We ran PBEsol on rhombohedral ordered Mg₀.₇₅Zn₀.₂₅Se [R-3m, rhombohedral] and found that its mean atomic volume is 19.8 A^3/atom.
When tetragonal Cs₂Ag₂TiTe₄ [P4₂/mcm, tetragonal] is calculated with PBEsol, the formation energy from the elements is -0.72 eV per atom.